Calculated properties

cubic In₂O₃, Zn-vacancy pair (Zn(In)–Vac(In)), charge -1, spin 1/2, on the In site with 6 O at a mean 2.18 Å and the In site with 6 O at a mean 2.19 Å, about C1 symmetry, nucleus: In with 6 O at 2.11 to 2.47 Å, 2.47 Å from the atom with the most spin by PBEsol on HSE06 geometries => NQCC of ¹¹⁵In 272 MHz, N↑ − N↓ in the atom's Voronoi cell -0.001 electrons